Simulation summary

r²SCAN predicts that Pb2CdSeTe2 in C2/m has a unit cell dimension a of 14.74 Å, a unit-cell parameter b of 4.430 Å and a lattice parameter c of 12.64 Å. r²SCAN predicts that Ca1 F8 Zn3 in Cm, No. 8 has a unit cell dimension a of 12.44 Å, a unit-cell parameter b of 3.899 Å and a lattice parameter c of 6.498 Å.